{"compound": "4H-carborundum", "system": "carbon-site barium, 2b site, CN = 4 (Si), d_avg = 1.88 Å", "method": "r2SCAN meta-GGA", "remark": "this charge state isn't settled", "Bader charge of the Ba atom in charge state +4 [e]": 1.28, "Bader charge of the Ba atom in charge state +1 [e]": 1.25}
{"compound": "beta-trisilicon tetranitride", "space_group": "P63/m", "system": "silicon-site barium", "method": "r2SCAN meta-GGA", "Bader charge of the Ba atom in charge state -2 [e]": 1.39}